## MoTe2 (2H polytype, P63/mmc) containing 5.4×10²⁰ Zr atoms per cm³ on 4.17% of its Mo lattice sites, bulk, neutral dopants in a periodic supercell, pristine r2SCAN+rVV10 lattice constants, C2v site symmetry, SOC neglected
r2SCAN on r2SCAN+rVV10 geometries results
remark: not checked against measurements; another form is close in energy, and other methods may prefer it; its carriers are neither clearly free nor bound; the valence band edge is ill-defined
theoretical mean energy of the minority-spin impurity band in the gap (above the valence band edge): 0.18 eV
theoretical bottom of the minority-spin impurity band in the gap (above the valence band edge): 0.13 eV
theoretical top of the minority-spin impurity band in the gap (above the valence band edge): 0.26 eV
filling of the minority-spin impurity band in the gap: 2 %
share on Zr of the minority-spin impurity band in the gap: 8 %
share on Zr's neighbors of the minority-spin impurity band in the gap: 8 %